First-principles data

DD-RSH-CAM gives the point defect Sb_S in ordered GeSe0.75S0.25 (P-1) (an ordered alloy) a shortest Sb–Ge bond length, q = 0 of 2.71 Å, an off-centre displacement of the Sb atom at charge 0 of 0.23 Å, a shortest Sb–Ge bond length, q = -1 of 2.70 Å and an off-centre displacement of the Sb atom at charge -1 of 0.23 Å.